Simulation summary

| compound | space group | theory | result |
|---|---|---|---|
| RbTlBe2F6 | Imma | DFT-r2SCAN | fluorine 2p occupation number per atom 5.6; band center ε_2p − E_VBM of occupied F states -2.84 eV |
| Pt3Ir2V3 | Immm | DFT-r2SCAN | average partial charge on vanadium by Bader partitioning 1.27 e; average partial charge on iridium by Bader partitioning -0.54 e; average partial charge on platinum by Bader partitioning -0.91 e |
| lithium vanadium fluorophosphate | P-1 | r2SCAN+U | fluorine 2p occupation number per atom 5.7; band center ε_2p − E_VBM of occupied F states -5.58 eV |
| In3SnTe4 | I4/mmm | r2SCAN+rVV10 | formation enthalpy -0.35 eV atom⁻¹ |
| Ce2CaCs2S6 | C2/m | r2SCAN+rVV10 | DOS effective mass m_d* of the conduction band 27 m_0; CB effective density of states at 300 K 3.4e+21 per cm³; ΔE to next CB 0.00 eV; hole effective mass m_h* 2.5 m_0; hole DOS effective mass 4.4 m_0; effective valence band density of states (300 K) 2.3e+20 per cm³ |
| Ag4PdLa | F-43m | DFT-r2SCAN | reflectance dip wavelength 510 nm; reflectance at the dip 47 % |
| NiZnGe2O6 | P21/c | r2SCAN+U | formation enthalpy -1.74 eV atom⁻¹ |
| MnCu2K2Te4 | C2/m | r2SCAN+rVV10 | density of states at the Fermi level with spin-orbit coupling 0.49 per eV per atom |
| Li2NiMnP2O8 | P21/m | r2SCAN+U | net spin moment 0.00 μB/atom |
| RuLiKF6 | P312 | DFT-HSE06 | calculated direct gap E_g^dir 2.53 eV |
| PuTlNa2Br8 | P2/m | r2SCAN+U | average volume per atom 33.0 A^3/atom |
| RuFe3Y2 | P63/mmc | DFT-r2SCAN | worst-axis ρ_0λ 27.5 ×10⁻¹⁶ Ω m²; degree of transport spin polarisation 55 % |